Calculated properties

RPBE predicts that a single Mo atom adsorbed on Co(0001) at a biaxial strain of −1.5% has a distance to the nearest Co atom (at the easiest hop's saddle) of 2.19 Å, a height above the clean surface's outermost atom (at the easiest hop's saddle) of 1.70 Å, a Bader charge (at the easiest hop's saddle) of 0.36 e and a magnitude of its Hirshfeld spin moment (at the easiest hop's saddle) of 1.09 μB.